DFT results

a V_O–Al complex (2 Al in place of 2 Hf adjacent to the vacancy) near the HfO2/SiO2 interface (both amorphous) (z = 1.2 Å into amorphous HfO2, with z = 0 at interface 1) was studied in HSE06 hybrid DFT (remark: one site in one model; the glass itself may hold the carrier; a nearby site is lower; a lower state of another sort isn't counted; includes a wider rearrangement of the stack; this method missed its lab check), where its transition level above valence band of amorphous HfO2 (0/-2) equals 5.40 eV.